Calculations on a surface Rh atom (bonded to 9 Rh, and to C and S of the adsorbate; 0.2 Å above the adsorbate-free surface's top heavy atom) beside reacted thiophene (rearranged) on pristine rhodium (111) substrate (adsorbed at an areal density of 1.01/nm²) with r²SCAN ΔSCF on r²SCAN+rVV10 geometries (remark: its lab check passed, but had no case like this; other products may be lower) yield a core-level Rh 3d5/2 binding energy (from the Fermi level, calibrated to one measured line) of 307.43 eV, a core-level Rh 3d5/2 binding-energy shift (relative to the substrate's own line) of 0.21 eV, an initial-state part of the Rh 3d5/2 shift (relative to the substrate's own line) of -0.07 eV and a final-state (screening) part of the Rh 3d5/2 shift (relative to the substrate's own line) of 0.28 eV.